compound	space group	case	functional	remark	result
α-quartz SiO2	P3_221	point defect Cr(i), lowest-energy structure on the migration pathway	HSE06	not checked against measurements	relaxation volume for q = +2, E_F at the VBM 2.1 Å³; relaxation volume in charge state +2 with the Fermi level at the conduction band minimum 35.8 Å³
GaAs	-	point defect O(i), ground-state configuration in each charge state	HSE06	-	relaxation volume for q = -2, E_F at the VBM 7.8 Å³; relaxation volume in charge state -2 with the Fermi level at the conduction band minimum -30.0 Å³; change in formation energy per unit tensile biaxial strain in the (001) plane for charge state -2 with the Fermi level at the valence band maximum -40 meV/%; ∂E_form/∂ε for [110] uniaxial loading with free lateral relaxation, tensile strain positive, charge -2, Fermi energy at the VBM -20 meV/%
diamond cubic Si	Fd-3m	Al on Si's site next to Sn on Si's site, in its lowest form at each charge	DD-r2SCAN	-	relaxation volume in charge state 0 16.6 Å³; formation energy sensitivity to equibiaxial tensile strain in the (001) plane for the defect with charge 0, ∂E_form/∂ε -130 meV/%; strain derivative of the defect formation energy for uniaxial stress along [110] (tensile strain positive), charge state 0, minimum over defect orientations -90 meV/%; maximum ∂E_form/∂ε over orientations, uniaxial tension along [110] with lateral relaxation, charge state 0 -32 meV/%
AlN	-	V(Al)–Hf(Al) pair, ground-state configuration in each charge state	r2SCAN	not checked against measurements	relaxation volume in charge state 0 9.5 Å³; formation energy sensitivity to equibiaxial tensile strain in the (001) plane for the defect with charge 0, ∂E_form/∂ε -335 meV/%; strain derivative of the defect formation energy for uniaxial stress along [100] (tensile strain positive), charge state 0, minimum over defect orientations -125 meV/%; maximum ∂E_form/∂ε over orientations, uniaxial tension along [100] with lateral relaxation, charge state 0 -117 meV/%
hexagonal Zr	P6_3/mmc	point defect H(i), competing low-energy geometry, H–Zr coordination number 6, d(H–nearest ideal Zr site) = 2.27 Å	r2SCAN	rough, from a coarse k-mesh	V_rel 1.0 Å³
rock-salt TiN	Fm-3m	Ir on Ti's site	PBEsol	not checked against measurements	V_rel 2.0 Å³; strain derivative of the formation energy under tensile biaxial strain in the (001) plane -61 meV/%; formation energy change per unit tensile strain under [100] uniaxial stress -26 meV/%
alpha-MoSi2	-	point defect B(Si)	PBEsol	not checked against measurements	V_rel -5.7 Å³; strain derivative of the formation energy under tensile biaxial strain in the (001) plane 170 meV/%; formation energy change per unit tensile strain under [100] uniaxial stress 63 meV/%
monoclinic HfO2	-	point defect Sn(Hf), ground-state configuration in each charge state	HSEsol	not checked against measurements	relaxation volume for q = -2, E_F at the VBM 17.3 Å³; relaxation volume in charge state -2 with the Fermi level at the conduction band minimum 13.7 Å³; change in formation energy per unit tensile biaxial strain in the (001) plane for charge state -2 with the Fermi level at the valence band maximum -273 meV/%; ∂E_form/∂ε for [100] uniaxial loading with free lateral relaxation, tensile strain positive, charge -2, Fermi energy at the VBM -183 meV/%
Ge	-	point defect Mg(Ge), ground-state configuration in each charge state	r2SCAN	-	relaxation volume for q = -2, E_F at the VBM 12.0 Å³; relaxation volume in charge state -2 with the Fermi level at the conduction band minimum -2.9 Å³; change in formation energy per unit tensile biaxial strain in the (001) plane for charge state -2 with the Fermi level at the valence band maximum -70 meV/%; ∂E_form/∂ε for [110] uniaxial loading with free lateral relaxation, tensile strain positive, charge -2, Fermi energy at the VBM -34 meV/%
alpha-Al2O3	R-3c	O(i)–O(i) pair, ground-state configuration in each charge state	r2SCAN	not checked against measurements	relaxation volume for q = +2, E_F at the VBM 23.1 Å³; relaxation volume in charge state +2 with the Fermi level at the conduction band minimum 39.0 Å³
C54-TiSi2	-	point defect Sb(Ti)	PBEsol	not checked against measurements	V_rel 11.9 Å³; strain derivative of the formation energy under tensile biaxial strain in the (001) plane -101 meV/%; formation energy change per unit tensile strain under [100] uniaxial stress -16 meV/%
monoclinic ZrO2	P21/c	vacancy of Zr, in its lowest form at each charge	HSE06	not checked against measurements	relaxation volume for q = -4, E_F at the VBM 7.7 Å³; relaxation volume in charge state -4 with the Fermi level at the conduction band minimum 10.0 Å³; change in formation energy per unit tensile biaxial strain in the (001) plane for charge state -4 with the Fermi level at the valence band maximum -328 meV/%; ∂E_form/∂ε for [100] uniaxial loading with free lateral relaxation, tensile strain positive, charge -4, Fermi energy at the VBM -181 meV/%
c-BN	-	point defect Fe(B), ground-state configuration in each charge state	r2SCAN	not checked against measurements	relaxation volume for q = -1, E_F at the VBM 10.6 Å³; relaxation volume in charge state -1 with the Fermi level at the conduction band minimum 10.1 Å³; change in formation energy per unit tensile biaxial strain in the (001) plane for charge state -1 with the Fermi level at the valence band maximum -408 meV/%; ∂E_form/∂ε for [110] uniaxial loading with free lateral relaxation, tensile strain positive, charge -1, Fermi energy at the VBM -205 meV/%
beta-Ga2O3	C2/m	point defect Zn(Ga), ground-state configuration in each charge state	DD-r2SCAN	not checked against measurements	relaxation volume for q = -1, E_F at the VBM 4.0 Å³; relaxation volume in charge state -1 with the Fermi level at the conduction band minimum -3.2 Å³; change in formation energy per unit tensile biaxial strain in the (001) plane for charge state -1 with the Fermi level at the valence band maximum -83 meV/%; ∂E_form/∂ε for [100] uniaxial loading with free lateral relaxation, tensile strain positive, charge -1, Fermi energy at the VBM -17 meV/%
rutile SnO2	-	point defect F(i), lowest-energy structure on the migration pathway	HSE06	not checked against measurements	relaxation volume for q = -1, E_F at the VBM 2.3 Å³; relaxation volume in charge state -1 with the Fermi level at the conduction band minimum -6.5 Å³
cubic Al3Sc	Pm-3m	point defect In(Al)	r2SCAN	-	ΔV_rel, 216-site supercell 7.2 Å³; separation between the defect atom and its nearest Sc neighbour 2.93 Å; Bader charge of the In defect atom -1.02 e
AlAs	-	point defect H(i), lowest-energy structure on the migration pathway	r2SCAN	not checked against measurements	relaxation volume for q = -1, E_F at the VBM 0.6 Å³; relaxation volume in charge state -1 with the Fermi level at the conduction band minimum 3.7 Å³
InGaZnO4	P2/m	W on Ga's site, with its cations ordered, in its lowest form at each charge	HSE06	not checked against measurements	relaxation volume for q = +1, E_F at the VBM 8.7 Å³; relaxation volume in charge state +1 with the Fermi level at the conduction band minimum 12.4 Å³
α-Fe	-	point defect Mn(Fe)	RPBE	this method missed its lab check	V_rel 3.9 Å³; strain derivative of the formation energy under tensile biaxial strain in the (110) plane -48 meV/%; formation energy change per unit tensile strain under [100] uniaxial stress -13 meV/%
α-Ti	P63/mmc	Be on Ti's site	RPBE	the same calculation in PBEsol missed its lab check	V_rel -8.7 Å³; strain derivative of the formation energy under tensile biaxial strain in the (001) plane 67 meV/%; formation energy change per unit tensile strain under [100] uniaxial stress 21 meV/%
cubic NiAl	Pm-3m	F substituting for Ni in an off-center position	r2SCAN	-	ΔV_rel, 216-site supercell 4.0 Å³; separation between the defect atom and its nearest Al neighbour 1.92 Å; displacement of the F defect atom from its site center 0.75 Å; Bader charge of the F defect atom -1.03 e
β-Si3N4	-	point defect Rh(Si), ground-state configuration in each charge state	DD-r2SCAN	not checked against measurements	relaxation volume for q = +1, E_F at the VBM 5.3 Å³; relaxation volume in charge state +1 with the Fermi level at the conduction band minimum 7.6 Å³; change in formation energy per unit tensile biaxial strain in the (001) plane for charge state +1 with the Fermi level at the valence band maximum -105 meV/%; strain sensitivity of the defect formation energy under [100] uniaxial tensile stress, signed minimum over orientations (q = +1, Fermi level at VBM) -78 meV/%; strain coefficient of the formation energy (tension positive) for uniaxial loading along [100] with free lateral relaxation, most positive over orientations, charge +1, Fermi level at E_V 8 meV/%
cubic PtAl2	Fm-3m	point defect H(i), ground-state configuration, H adjacent to 1 Pt	r2SCAN	rough, from a coarse k-mesh	V_rel 2.9 Å³
monoclinic HfZrO4	Pc	H(i)–C(O) pair, chemically ordered alloy, most stable configuration at every charge state	r2SCAN	not checked against measurements	relaxation volume for q = +1, E_F at the VBM 6.6 Å³; relaxation volume in charge state +1 with the Fermi level at the conduction band minimum 8.7 Å³; change in formation energy per unit tensile biaxial strain in the (001) plane for charge state +1 with the Fermi level at the valence band maximum -93 meV/%; ∂E_form/∂ε for [100] uniaxial loading with free lateral relaxation, tensile strain positive, charge +1, Fermi energy at the VBM 9 meV/%
Al2Ti	Cmmm	interstitial O, with the a axis shorter than b	r2SCAN	-	ΔV_rel, 216-site supercell 6.8 Å³; separation between the defect atom and its nearest Al neighbour 1.80 Å; Bader charge of the O defect atom -1.74 e
cubic diamond (C)	-	B(C)–B(C) pair, ground-state configuration in each charge state	DD-r2SCAN	the pair may not be bound	relaxation volume for q = -2, E_F at the VBM 3.8 Å³; relaxation volume in charge state -2 with the Fermi level at the conduction band minimum 2.1 Å³; change in formation energy per unit tensile biaxial strain in the (001) plane for charge state -2 with the Fermi level at the valence band maximum -201 meV/%; strain sensitivity of the defect formation energy under [110] uniaxial tensile stress, signed minimum over orientations (q = -2, Fermi level at VBM) -100 meV/%; strain coefficient of the formation energy (tension positive) for uniaxial loading along [110] with free lateral relaxation, most positive over orientations, charge -2, Fermi level at E_V -98 meV/%
4H-SiC	P6_3mc	H(i)–O(C) pair, ground-state configuration in each charge state	DD-r2SCAN	not checked against measurements	relaxation volume for q = +1, E_F at the VBM 3.3 Å³; relaxation volume in charge state +1 with the Fermi level at the conduction band minimum 3.8 Å³; change in formation energy per unit tensile biaxial strain in the (001) plane for charge state +1 with the Fermi level at the valence band maximum -144 meV/%; strain sensitivity of the defect formation energy under [100] uniaxial tensile stress, signed minimum over orientations (q = +1, Fermi level at VBM) -159 meV/%; strain coefficient of the formation energy (tension positive) for uniaxial loading along [100] with free lateral relaxation, most positive over orientations, charge +1, Fermi level at E_V 12 meV/%
MgO	-	V(Mg)–Na(Mg) pair, lowest-energy structure on the migration pathway	HSE06	the pair may not be bound; a rival form or path lies close; not checked against measurements	relaxation volume for q = -3, E_F at the VBM 13.7 Å³; relaxation volume in charge state -3 with the Fermi level at the conduction band minimum -17.3 Å³
cubic RuAl	Pm-3m	point defect Ti(Al)	r2SCAN	-	ΔV_rel, 216-site supercell 2.4 Å³; separation between the defect atom and its nearest Ru neighbour 2.61 Å; Bader charge of the Ti defect atom 1.50 e
Ag	-	point defect Re(Ag)	RPBE	the same calculation in PBEsol missed its lab check	V_rel -4.4 Å³; strain derivative of the formation energy under tensile biaxial strain in the (111) plane 23 meV/%; formation energy change per unit tensile strain under [100] uniaxial stress 3 meV/%
Ta	Im-3m	Li on Ta's site	RPBE	the same calculation in PBEsol missed its lab check	V_rel -2.9 Å³; strain derivative of the formation energy under tensile biaxial strain in the (110) plane 33 meV/%; formation energy change per unit tensile strain under [100] uniaxial stress 8 meV/%
Ni	-	point defect Y(Ni)	PBEsol	the same calculation in RPBE missed its lab check	V_rel 12.5 Å³; strain derivative of the formation energy under tensile biaxial strain in the (111) plane -250 meV/%; formation energy change per unit tensile strain under [100] uniaxial stress -48 meV/%